{"formula": "CH₃OH on Si-terminated CoSi₂(111)", "xc": "detailed balance with unit sticking on optB88-vdW//rev-vdW-DF2", "remark": "the same calculation in rev-vdW-DF2 missed its lab check on binding energies", "desorption rate constant at 200 °C, log10(k/s⁻¹)": 10.8, "desorption rate constant at 300 °C, log10(k/s⁻¹)": 11.6, "desorption rate constant at 400 °C, log10(k/s⁻¹)": 12.2}